Calculated properties

compound & symmetry & case & functional & calculated electronic band gap [eV] \\
\hline
quaternary Heusler MnFeCoSi & - & - & PBEsol+DMFT & 0.00 \\
NaZrS2(11-20) surface & R-3m, #166 & t_film = 9.1 Å & optB88-vdW & 0.00 \\
Ni2GaS3(0 1 0) surface & Cc, #9 & t_film = 10.8 Å & HSE06 & 0.00 \\
Hf6CoPd2(0 1 0) surface & Amm2, #38 & t_film = 13.7 Å & HSE06 & 0.00 \\
FePt3Ga & C2/c & (100) surface, 6.5 Å film & PBEsol & 0.00 \\
RhPt2(1 0 1) surface & I41/amd, #141 & t_film = 7.6 Å & HSE06 & 0.00 \\
Sr3MgIn(0 1 0) surface & Cmcm, #63 & t_film = 11.0 Å & PBEsol & 0.00 \\
ordered Hf2.5Zr0.5O & C2, #5 & - & BLYP & 0.00 \\
Ba2SrS3(10-10) surface & P-3m1, #164 & t_film = 15.2 Å & HSE06 & 2.12 \\
Zr2CoNiSb2 & I-42d & (110) surface, 4.3 Å film & BEEF-vdW & 0.00 \\
Y3Cu2In3(10-10) surface & P-62m, #189 & t_film = 12.9 Å & HSE03 & 0.00 \\
LiGaSTe & Cc & - & B3LYP+SOC & 3.24 \\